At the r2SCAN+D3(BJ)-ATM level, Cs2NaTa3O9 (P-3m1) shows a wavenumber of the lowest-lying optical phonon at the Brillouin zone centre (negative if imaginary) of -185.2 cm^-1, an orientationally averaged electronic relative permittivity ε<sub>r</sub>,∞ of 5.367, an isotropically averaged refractive index n(λ → ∞) of 2.317 and a n<sub>e</sub> − n<sub>o</sub> of -0.007.

At the DFT-PBEsol level, Sc<sub>2</sub>MgSi<sub>2</sub> (#127) shows a wavenumber of the lowest-lying optical phonon at the Brillouin zone centre (negative if imaginary) of 158.2 cm^-1, a phonon-induced electrical resistivity parallel to the basal plane at room temperature of 41.92 μΩ-cm, a c-axis electron-phonon resistivity at room temperature of 30.56 μΩ-cm, an electron-phonon coupling strength λ of 0.238 and an electronic MFP λ<sub>e</sub> (T = 300 K) of 7.981 nm.

At the DFT-r2SCAN level, MoN (P63/mmc) (+1.2% biaxial strain in the (10-10) plane) shows a wavenumber of the lowest-lying optical phonon at the Brillouin zone centre (negative if imaginary) of 104.8 cm^-1.

At the PET-MAD-S 1.6 (machine-learned potential) level, In<sub>2</sub>AlGaS<sub>4</sub> (#121) (cell parameters taken from In<sub>2</sub>AlGaSe<sub>4</sub>) shows a wavenumber of the lowest-lying optical phonon at the Brillouin zone centre (negative if imaginary) of -47.84 cm^-1.